Computed values

Calculations on pyrite-type PtP2 [Pa-3] with PET-MAD-S 1.6 (machine-learned potential) yield a polycrystalline longitudinal sound velocity of 5.823 km s⁻¹, a speed of sound (shear waves, polycrystal) of 3.496 km s⁻¹ and a Debye temperature ΘD from the average sound velocity of 459.9 K. With DFT-PBEsol, we obtain for RbV2S2O [P4/mmm] a polycrystalline longitudinal sound velocity of 5.398 km s⁻¹, a speed of sound (shear waves, polycrystal) of 3.188 km s⁻¹ and a Debye temperature ΘD from the average sound velocity of 402.7 K. Calculations on Ba2AlSbO6 [Fm-3m] with DFT-PBEsol yield a polycrystalline longitudinal sound velocity of 6.607 km s⁻¹, a speed of sound (shear waves, polycrystal) of 3.878 km s⁻¹ and a Debye temperature ΘD from the average sound velocity of 550.8 K. With DFT-PBEsol, we obtain for Al5GaSb5As [P1] a polycrystalline longitudinal sound velocity of 4.695 km s⁻¹, a speed of sound (shear waves, polycrystal) of 2.643 km s⁻¹ and a Debye temperature ΘD from the average sound velocity of 288.6 K. With DFT-PBEsol, we obtain for MnPd2 [Cmcm] (on the lattice of MnFe2) a polycrystalline longitudinal sound velocity of 8.399 km s⁻¹, a speed of sound (shear waves, polycrystal) of 3.712 km s⁻¹ and a Debye temperature ΘD from the average sound velocity of 579.7 K. With PET-OMat-S (machine-learned potential), we obtain for VRuFeIn [F-43m] a polycrystalline longitudinal sound velocity of 5.478 km s⁻¹, a speed of sound (shear waves, polycrystal) of 2.654 km s⁻¹ and a Debye temperature ΘD from the average sound velocity of 365.3 K. Calculations on Cs2PF6 [Fm-3m] with DFT-r2SCAN yield a polycrystalline longitudinal sound velocity of 2.671 km s⁻¹, a speed of sound (shear waves, polycrystal) of 1.313 km s⁻¹ and a Debye temperature ΘD from the average sound velocity of 161.7 K. With DFT-r2SCAN, we obtain for HfZnMn [I4mm] (remark: doubtful: it relaxed to a cell whose proportions differ from the given one's by over 8%) a polycrystalline longitudinal sound velocity of 4.446 km s⁻¹, a speed of sound (shear waves, polycrystal) of 2.588 km s⁻¹ and a Debye temperature ΘD from the average sound velocity of 334.2 K. With DFT-PBEsol, we obtain for FeCo3Ag [Cmcm] a polycrystalline longitudinal sound velocity of 5.508 km s⁻¹, a speed of sound (shear waves, polycrystal) of 2.796 km s⁻¹ and a Debye temperature ΘD from the average sound velocity of 409.2 K. Calculations on Rh7Cd [Fm-3m] with DFT-HSE06 yield a polycrystalline longitudinal sound velocity of 5.905 km s⁻¹, a speed of sound (shear waves, polycrystal) of 3.282 km s⁻¹ and a Debye temperature ΘD from the average sound velocity of 450.7 K. Calculations on Ba4Co [Pm-3m] with MACE-MPA-0 (machine-learned potential) yield a polycrystalline longitudinal sound velocity of 2.377 km s⁻¹, a speed of sound (shear waves, polycrystal) of 1.245 km s⁻¹ and a Debye temperature ΘD from the average sound velocity of 112.0 K. Calculations on UPd4Al [F-43m] with MACE-MPA-0 (machine-learned potential) yield a polycrystalline longitudinal sound velocity of 4.302 km s⁻¹, a speed of sound (shear waves, polycrystal) of 1.913 km s⁻¹ and a Debye temperature ΘD from the average sound velocity of 246.4 K.